Simulation summary

hafnium titanium sulfide (Hf2TiS6) (space group C2/m) | DFT (LDA) | electron band mass 0.65 m0
GeSb2Se4 (space group I-4m2), at 1.5 GPa | DFT (PBEsol) | unit cell dimension a 5.607 Å | unit cell dimension c 11.04 Å | crystallographic density D_x 6.050 g/cm3 | average nearest-neighbor distance ⟨d_NN⟩ 2.765 Å | shortest center-to-vertex distance in the Ge coordination polyhedron 2.714 Å | distance from germanium to the furthest atom in its first coordination sphere 2.805 Å
Li3AgCl3Br (space group I4mm), +2% uniaxial strain along [110], other dimensions held | DFT (PBE) | lowest zone-center optical phonon frequency (negative if imaginary) 42.95 cm⁻¹ | ε_∞ (isotropic average) 3.328
InAl2Sb3 (space group P3m1), +1.5% uniaxial strain along [1-100], other dimensions held | PBE0 | calculated band gap E_g 1.6 eV
rhombohedral BTO, -1.6% biaxial strain in the (0001) plane | DFT (PBE) | calculated lowest direct bandgap 2.892 eV [lab value: unstrained BaTiO3 (tetragonal, P4mm): smallest direct gap 3.05 eV (single crystal, 298 K, from k^2 extrapolation, optical absorption edge)]
tungsten molybdenum carbide (WMo6C7) (space group Cm), -2% biaxial strain in the (100) plane | PET-OMat-S (machine-learned potential) | V/N 10 Å^3/atom
CdCl2-type nickel(II) chloride, -3% biaxial strain in the (0001) plane, other dimensions held | DFT (LDA) | net spin moment 0.7 μ_B/atom
VSSe, two-dimensional crystal | MS2 | electron affinity 5.5 eV
Al2PAs (space group P3m1) | DFT (LDA) | calculated band gap E_g 1.5 eV
Mg6S5Te (space group P3m1) | DFT (PBE) | orientationally averaged effective hole mass (harmonic average) 0.467 m0
SiAsCl (space group Ima2) | HSE06@PBE | calculated lowest direct bandgap 1.843 eV
bismuth iron tantalum oxide (BiFeTa2O8) (space group Cm), -1% uniaxial strain along [010] | DFT (PBEsol) | V/N 13 Å^3/atom
high-pressure rhombohedral KO3Cl | PBE+D3(BJ) | ε_∞ (isotropic average) 2.448 | mean long-wavelength refractive index 1.565 | refractive index difference n_e − n_o -0.124 [lab value: KO3Cl (P21/m): size of the birefringence 0.115 (at 589 nm); KO3Cl (monoclinic, P21/m): refractive index 1.409 (at 589 nm, lower of two listed indices)]
Fe2ZrSi2 (space group I4/mmm), +1.2% biaxial strain in the (001) plane | DFT (r2SCAN) | average DOS within approximately ±0.2 eV of the Fermi level 0.579 states/eV per atom
cesium lanthanum titanium sulfide (CsLaTi2S6) (space group P-6m2) | PET-OMat-S (machine-learned potential) | V/N 22 Å^3/atom
In2AlSb2As (space group P3m1), +2.4% biaxial strain in the (0001) plane | DFT (PBE) (remark: without LO-TO splitting) | highest-frequency Γ mode without LO–TO splitting 327 cm⁻¹